Simulation summary

## BaCoWO6 (#5)
r2SCAN+U results
quadrupole coupling size (Co): 129 MHz
highest NQR line (Co): 26.7 MHz
field gradient Vzz (W): 9.38 ×10²¹ V/m²
field gradient's asymmetry (W): 0.09

## SrPdAu2 (#166)
r2SCAN results
resistivity times mean free path along worst axis: 21.9 ×10⁻¹⁶ Ω m²

## FeNi2PtN (#123)
r2SCAN results
nearest neighbours (Ni–N): 1.89 Å
nearest neighbours (Fe–N): 1.92 Å
nearest neighbours (Fe–Pt): 2.68 Å

## AgAu6Al2 (C2/m)
r2SCAN results
unscreened plasma energy of free electrons: 6.25 eV
least unscreened plasma energy over polarisations: 5.73 eV
plasmonic quality −ε1/ε2 at 633 nm: 1.4
sunlight absorbed by an opaque piece: 22 %
daylight through a 10 nm film: 27 %
width of hyperbolic range: 0.00 eV